{"compound": "W6Ni7", "space_group": "R-3m", "system": "(10-11) surface, 4.0 Å film", "method": "SevenNet-0 (machine-learned potential)", "surface energy per unit area [J m-2]": 3.00}
{"compound": "CaLa5", "space_group": "P4/mmm", "system": "(110)-oriented surface, d_slab = 7.7 Å", "method": "r2SCAN", "surface energy per unit area [J m-2]": 0.68}
{"compound": "TiV3", "space_group": "Cmcm", "system": "(001)-oriented surface, d_slab = 6.3 Å", "method": "PBEsol", "surface energy per unit area [J m-2]": 2.39}
{"compound": "MgAg2SiS4", "space_group": "I-42m", "system": "(100)-oriented surface, d_slab = 13.7 Å", "method": "MS0", "remark": "doubtful: it includes the strain energy of another functional's geometry", "surface energy per unit area [J m-2]": 0.73}
{"compound": "TiPd4Al3", "space_group": "R-3m", "system": "(11-20)-oriented surface, d_slab = 8.7 Å", "method": "PBEsol", "surface energy per unit area [J m-2]": 1.49}
{"compound": "Na3Sr3Sb2Bi", "space_group": "P-62m", "system": "(10-10)-oriented surface, d_slab = 7.1 Å", "method": "PBEsol", "surface energy per unit area [J m-2]": 0.66}
{"compound": "Pt2Zn4AlSi", "space_group": "P-6m2", "system": "(11-20) surface, 4.2 Å film", "method": "BLYP", "remark": "doubtful: it includes the strain energy of another functional's geometry", "surface energy per unit area [J m-2]": 0.82}
{"compound": "magnesium cyanamide", "space_group": "I-42d", "system": "(110)-oriented surface, d_slab = 9.5 Å", "method": "r2SCAN", "remark": "doubtful: the cells may differ in a second way, such as a distortion that only some of them made, so their differences needn't come from the stated change", "surface energy per unit area [J m-2]": 0.41}
{"compound": "ScCoGe", "space_group": "P-62m", "system": "(10-10)-oriented surface, d_slab = 16.5 Å", "method": "PBEsol", "surface energy per unit area [J m-2]": 2.20}
{"compound": "ZrTaCSn", "space_group": "P-3m1", "system": "(11-20) surface, 8.2 Å film", "method": "vdW-DF-C09", "remark": "doubtful: it includes the strain energy of another functional's geometry", "surface energy per unit area [J m-2]": 2.41}
{"compound": "In3GaAlSb5", "space_group": "Imm2", "system": "(100)-oriented surface, d_slab = 4.5 Å", "method": "LDA", "remark": "doubtful: it includes the strain energy of another functional's geometry", "surface energy per unit area [J m-2]": 0.52}
{"compound": "Zr3Mn3Ge2Si", "space_group": "P-62m", "system": "(10-10)-oriented surface, d_slab = 22.7 Å", "method": "PBEsol", "surface energy per unit area [J m-2]": 2.32}